DFT results

Sc6SnSi2 in Immm by DFT (r2SCAN) => Sc 3d PDOS per atom integrated over occupied states 1.9, centroid of the occupied Sc 3d PDOS (E_F = 0) -1.45 eV, Sn 5s PDOS per atom integrated over occupied states 1.4, centroid of the occupied Sn 5s PDOS (E_F = 0) -7.95 eV, Sn 5p PDOS per atom integrated over occupied states 3.4, centroid of the occupied Sn 5p PDOS (E_F = 0) -2.68 eV
Rh₂YZn₄ in P4₂/mnm by DFT (r2SCAN) => avg. Bader vol. (Y) 15.4 Å³, avg. Bader vol. (Rh) 21.6 Å³, avg. Bader vol. (Zn) 13.7 Å³
Gd2Ir2O7 in Fd-3m by DFT (r2SCAN) => Gd spin moment magnitude (with SOC) 6.80 Bohr magnetons, total spin magnetic moment with spin-orbit coupling 14.94 μB per formula unit
Pr2Pd2Pb in P4/mbm by DFT (r2SCAN) => imaginary part of the interband dielectric function at 3 eV 16, imaginary part of the interband dielectric function at 5 eV 6.9
Sr4PdBi2Sb2 in C2/m by r2SCAN+rVV10 => reflectivity (450 nm) 48 %, reflectivity (550 nm) 47 %, reflectivity (633 nm) 50 %, reflectivity (650 nm) 50 %
As₂S₃SbSc₆ in C2/m by DFT (r2SCAN) => Sc 3d projected DOS at the Fermi level (states/eV per Sc atom) 0.64, Sb 5s projected DOS at the Fermi level (states/eV per Sb atom) 0.004, Sb 5p projected DOS at the Fermi level (states/eV per Sb atom) 0.13, As 4s projected DOS at the Fermi level (states/eV per As atom) 0.003, As 4p projected DOS at the Fermi level (states/eV per As atom) 0.066, S 3p projected DOS at the Fermi level (states/eV per S atom) 0.051
Pd₄Sc₃ in R-3 by DFT (r2SCAN) => imaginary part of the interband dielectric function at 0.5 eV 97, imaginary part of the interband dielectric function at 0.75 eV 69, imaginary part of the interband dielectric function at 1 eV 39, imaginary part of the interband dielectric function at 1.25 eV 21, imaginary part of the interband dielectric function at 1.5 eV 14, imaginary part of the interband dielectric function at 2 eV 10
Sc3VNi12 in P4/mmm by DFT (r2SCAN) => intraband plasma frequency 2.60 eV, RMS Fermi velocity 2.62 ×10⁵ m/s, ρ_0 × λ 25.7 ×10⁻¹⁶ Ω m², minimum unscreened plasma frequency 2.07 eV, ħω_p (max) 2.83 eV, ρ_0λ along the best axis 21.8 ×10⁻¹⁶ Ω m²